Computed values

With r²SCAN+U, we obtain for MnSn(BO3)2 (space group R-3) a minimum B–O interatomic distance of 1.38 Å, a minimum Sn–O interatomic distance of 2.07 Å and a minimum Mn–O interatomic distance of 2.21 Å.

With r²SCAN+U, we obtain for orthorhombic Mn3 O8 V2 (space group Cmce) a minimum V–O interatomic distance of 1.71 Å and a minimum Mn–O interatomic distance of 2.09 Å.

With DFT (r2SCAN), we obtain for monoclinic Li2 S3 Sn1 (space group C2/c) a minimum Sn–S interatomic distance of 2.55 Å and a minimum Li–S interatomic distance of 2.56 Å.

Calculations on Sr6Ti3MoO14 (space group Pmm2) with r²SCAN+U yield a minimum Mo–O interatomic distance of 1.95 Å, a minimum Ti–O interatomic distance of 1.95 Å and a minimum Sr–O interatomic distance of 2.44 Å.

Calculations on monoclinic K3 O8 P2 Tb1 (space group P2₁/m) with DFT (r2SCAN) yield a minimum P–O interatomic distance of 1.53 Å, a minimum Tb–O interatomic distance of 2.26 Å and a minimum K–O interatomic distance of 2.59 Å.

With r²SCAN+U, we obtain for monoclinic La1 O7 Ti3 (space group P2₁/m) a minimum Ti–O interatomic distance of 1.85 Å and a minimum La–O interatomic distance of 2.47 Å.

With r²SCAN+U, we obtain for trigonal Al2 F9 Mo1 (space group P-3m1) a minimum Al–F interatomic distance of 1.79 Å and a minimum Mo–F interatomic distance of 2.05 Å.

Calculations on monoclinic Ag2 Cu1 Mn1 O4 (space group P2/m) with r²SCAN+U yield a minimum Mn–O interatomic distance of 1.90 Å, a minimum Cu–O interatomic distance of 1.98 Å and a minimum Ag–O interatomic distance of 2.04 Å.

With DFT (r2SCAN), we obtain for cubic Ba2 Ir1 Lu1 O6 (space group Fm-3m) a minimum Ir–O interatomic distance of 1.97 Å, a minimum Lu–O interatomic distance of 2.17 Å and a minimum Ba–O interatomic distance of 2.93 Å.

Calculations on anorthite (CaAl₂Si₂O₈) (space group P-1) with DFT (r2SCAN) yield a minimum Si–O interatomic distance of 1.59 Å, a minimum Al–O interatomic distance of 1.71 Å and a minimum Ca–O interatomic distance of 2.28 Å.

Calculations on monoclinic Co1 O6 Sr2 W1 (space group C2/m) with r²SCAN+U yield a minimum W–O interatomic distance of 1.92 Å, a minimum Co–O interatomic distance of 2.09 Å and a minimum Sr–O interatomic distance of 2.53 Å.

With r²SCAN+rVV10, we obtain for tetragonal Sb1 Te1 Th1 (space group P4/nmm) a minimum Sb–Sb interatomic distance of 3.13 Å, a minimum Th–Sb interatomic distance of 3.27 Å and a minimum Th–Te interatomic distance of 3.28 Å.

With DFT (r2SCAN), we obtain for Ca2(CN2)F2 (space group P-3m1) a minimum C–N interatomic distance of 1.23 Å and a minimum Ca–F interatomic distance of 2.32 Å.

Calculations on cubic Cr1 Cu3 Se4 (space group P-43m) with DFT (r2SCAN) yield a minimum Cr–Se interatomic distance of 2.34 Å and a minimum Cu–Se interatomic distance of 2.40 Å.

Calculations on monoclinic Ga1 La1 Te2 (space group P2₁/m) with r²SCAN+rVV10 yield a minimum Ga–Te interatomic distance of 2.70 Å and a minimum La–Ga interatomic distance of 3.27 Å.

Calculations on AgAlTe2 (space group Pmn21) with r²SCAN+rVV10 yield a minimum Al–Te interatomic distance of 2.51 Å and a minimum Ag–Te interatomic distance of 2.73 Å.